Ir₆CrHf (P4/mmm), fixed HfCrPt₆ cell by r2SCAN -> D(E) averaged from about 0.2 eV below to about 0.2 eV above EF 0.766 states/eV per atom, DOS spin polarization near EF 33.82 %, largest local magnetic moment (spin contribution) 2.538 Bohr magnetons
NiZrGe₄ (P4/mmm) by OFR2 -> calculated band gap 0.0 eV
antifluorite SnK₂Cl₆ by r2SCAN (remark: doubtful) -> directionally averaged hole effective mass (harmonic mean) 1.490 mₑ
GaN₄ (C2/m) by r2SCAN -> average of the 6 shortest interatomic distances from the Ga site 2.068 Å
AlFeOsTi (F4̄3m), biaxial ε∥ = +3.6%, (001) plane by OFR2 -> mean atomic volume 14 Å³/atom
ZnCdCaSi₂ (I4̄m2) by PBEsol -> D(E) averaged from about 0.2 eV below to about 0.2 eV above EF 0.312 states/eV per atom
BiHgBaNa (F4̄3m), biaxial ε∥ = +1.5%, (111) plane by GW (G0W0 from r2SCAN) -> calculated direct band gap 1.190 eV
Ag₂BaSiS₃Se (P2₁) by rSCAN (remark: doubtful: it includes the strain energy of another functional's geometry) -> formation enthalpy -1.0 eV atom⁻¹